DFT results

spinel CoFe2O4 (Fd-3m) by PBE -> density 5.39 g cm⁻³, signed distance to the hull of all other phases (positive above) 71 meV atom⁻¹, cohesive energy (E_coh) 5.01 eV atom⁻¹, DOS(EF) 0.88 per eV per atom; vs expt.: density = 5.29 g/cm³ (spinel, X-ray density)